{"formula": "ordered Cd0.4Zn0.6S0.8Se0.2", "sg": "Cm, no. 8", "case": "neutral sulfur vacancy defect (VS) (next to 1 Cd and 3 Zn), vs. pure elements, 30 atoms/cell", "xc": "vdW-DF", "remark": "doubtful: it includes the strain energy of another functional's geometry", "formation energy E_f [eV]": 3.17}
{"formula": "ordered Al0.5In0.5As0.25Sb0.75", "sg": "Amm2, no. 38", "xc": "PBE0", "remark": "doubtful: it includes the strain energy of another functional's geometry", "ΔH_mix relative to Al4AsSb3 (Amm2) and In4AsSb3 (Amm2) [meV per atom]": 4.564}
{"formula": "AlN", "sg": "I4/mmm", "case": "neutral O interstitial, under -2% of biaxial strain in the (001) plane, 32-atom cell, N-rich", "xc": "GGA-PBE", "remark": "doubtful", "formation energy E_f [eV]": 3.15}
{"formula": "MoC", "sg": "F-43m, no. 216", "case": "(110) face, thickness t = 11.5 Å", "xc": "GGA-PBE", "density of electronic states g(E) within roughly 0.2 eV on either side of the Fermi level [states/eV per atom]": 0.541}
{"formula": "Ga2AlInAs2BiSb", "sg": "Pm, no. 6", "case": "neutral antimony vacancy defect (VSb), vs. pure elements, 32 atoms/cell", "xc": "r²SCAN+D4", "remark": "doubtful", "formation energy E_f [eV]": 2.42}
{"formula": "Pb6Te2SeS3", "sg": "C2/m, no. 12", "xc": "PET-OMAD-S (machine-learned potential)", "isotropic shear modulus μ (Hill approximation) [GPa]": 22.13, "aggregate Young's modulus Y (VRH) [GPa]": 57.42, "maximum phonon frequency at Γ (simulation cell) [1/cm]": 172.6, "ΔH_mix relative to Pb2TeS (R-3m) and Pb2SeS (R-3m) [meV per atom]": 5.668, "Voigt-Reuss-Hill Poisson ratio ν_VRH": 0.297, "polycrystalline longitudinal sound velocity [km/s]": 3.080}
{"formula": "2H-VS2", "sg": "P63/mmc", "xc": "DFT-LDA", "magnetization M [μB/atom]": 0.10}
{"formula": "ordered Ga0.75Al0.125In0.125N", "sg": "Cm, no. 8", "xc": "DFT-LDA", "remark": "doubtful: it includes the strain energy of another functional's geometry", "ΔH_mix relative to Ga3AlN4 (Cm) and Ga3InN4 (Cm) [meV per atom]": 5.444}